{"formula": "SbCl3 (antimony(III) chloride)", "sg": "P6_3/mmc, #194", "xc": "the Bethe-Salpeter equation (on r²SCAN's bands)", "lowest singlet exciton binding energy from the Bethe–Salpeter equation [eV]": 1.089, "energy offset ΔE of the lowest optically bright exciton from the lowest singlet state [meV]": 470, "total oscillator strength of the lowest bright exciton [per nm³]": 0.38, "oscillator strength f of the lowest-energy bright exciton, maximized over light polarization [per nm³]": 0.6, "E(S_1) − E(T_1) [meV]": 819.8}
{"formula": "AcBO3", "sg": "Pnma, #62", "xc": "r2SCAN", "calculated lowest direct bandgap [eV]": 5.64}
{"formula": "ZrTiO4", "sg": "Pc", "xc": "r2SCAN", "heat of formation [eV/atom]": -3.52, "lab value": "ZrTiO4 (Pbcn): formation enthalpy = -2024.1 kJ/mol, or -3.4964 eV/atom (298 K)"}
{"formula": "Lu2CBr2", "sg": "P-3m1, #164", "xc": "r2SCAN", "electron effective mass [mₑ]": 0.46}
{"formula": "NaSnF3 (sodium trifluorostannate)", "sg": "P6_3mc, #186", "xc": "r2SCAN", "magnetization M [μB/atom]": 0.00}
{"formula": "Ga2TlCu", "sg": "P4/nmm, #129", "case": "nonmagnetic calculation", "xc": "r2SCAN", "volume per atom [Å³/atom]": 19.8}
{"formula": "KZn3Bi3", "sg": "Pm-3n", "case": "element: K", "xc": "a learned potential, harmonic, on a structure that the potential relaxed and DFT didn't", "lowest Γ-point optical phonon frequency from a machine-learned potential (negative if imaginary) [1/cm]": -56, "maximum phonon frequency at Γ from a machine-learned interatomic potential (no NAC) [1/cm]": 196, "lowest phonon frequency at cell-doubling wavevectors from a machine-learning potential (negative if imaginary) [1/cm]": -56, "most negative phonon frequency (MLIP, 0 if no imaginary modes) [1/cm]": -56, "upper limit of the phonon spectrum predicted by an ML potential [1/cm]": 196}
{"formula": "Be2PdLi", "sg": "Fm-3m, #225", "xc": "r2SCAN", "heat of formation [eV/atom]": -0.26}
{"formula": "Be2C", "sg": "Fm-3m", "xc": "HSE06", "heat of formation [eV/atom]": -0.30, "lab value": "formation enthalpy = -117.15 kJ/mol (298.15 K)"}
{"formula": "Li4SeBr2", "sg": "R3m, #160", "xc": "r²SCAN+D4", "static dielectric constant": 8.5}
{"formula": "Ag3PtBa", "sg": "I4mm, #107", "xc": "r2SCAN", "heat of formation [eV/atom]": -0.28}
{"formula": "Pb2Na", "sg": "P6/mmm, #191", "xc": "r2SCAN", "heat of formation [eV/atom]": -0.17}
{"formula": "Pt2IrPa", "sg": "P4/mmm, #123", "xc": "r2SCAN", "ρ_calc [g/cm3]": 19.35, "energy above the convex hull of competing phases [meV atom⁻¹]": 23, "cohesive energy (E_coh) [eV/atom]": 7.22, "total DOS at the Fermi energy [per eV per atom]": 0.12}
{"formula": "Al3Li3SiCl16", "sg": "P-43n, #218", "xc": "r2SCAN", "heat of formation [eV/atom]": -1.81}
{"formula": "Mn8Be3B6", "sg": "Cmmm", "xc": "r2SCAN", "heat of formation [eV/atom]": -0.32}
{"formula": "Mg2SbI", "sg": "I-42d, #122", "xc": "PBEsol", "ρ_calc [g/cm3]": 3.47}
{"formula": "Th(CN2)2", "sg": "I4/mmm", "xc": "r2SCAN", "electronic part of the relative permittivity (ε_el)": 4.65, "lowest Γ-point optical vibrational wavenumber [1/cm]": 172, "max. Gamma-point phonon frequency (incl. LO/TO splitting) [1/cm]": 2250}
{"formula": "Ga2O3", "sg": "P-3m1", "xc": "HSE06", "calculated E_g [eV]": 4.50, "lab value": "Ga2O3 (monoclinic, C2/m): band gap = 4.9 eV"}
{"formula": "SnTiO4", "sg": "Pc, #7", "xc": "r²SCAN+rVV10", "ρ_calc [g/cm3]": 5.69, "energy above the convex hull of competing phases [meV atom⁻¹]": 25, "cohesive energy (E_coh) [eV/atom]": 5.94}
{"formula": "MgZr6CdAl2", "sg": "Cmmm", "xc": "r²SCAN with the coupling to phonons", "Sommerfeld constant γ from r2SCAN [mJ/(mol K²)]": 27.41}
{"formula": "Ti2BiKO6", "sg": "P4mm, #99", "xc": "r2SCAN", "volume per atom [Å³/atom]": 12.7}
{"formula": "half-Heusler BiNiY", "case": "compare: mixture", "xc": "LDA against the same mixture", "E(compound) − E(competing-phase mixture) in DFT-LDA [meV atom⁻¹]": -103}
{"formula": "CaZnNCl", "sg": "P-3m1", "xc": "HSE06", "calculated lowest direct bandgap [eV]": 2.59, "ρ_calc [g/cm3]": 3.49}
{"formula": "TiB (titanium monoboride)", "sg": "Pnma, #62", "xc": "time-dependent r²SCAN", "main peak position of the TDDFT energy-loss function [eV]": 21.5}